Zn2PN3 in Cmc21, substitutional Sn on the P site (Sn(P)), substituted fraction x = 1/6 by DFT-r2SCAN (remark: doubtful) => energy of substitution 5.0 eV